Simulation summary

When Mn2STe (P3m1) is calculated with PBE (remark: not the ground state), the total magnetic moment per atom is 2.45 μB/atom.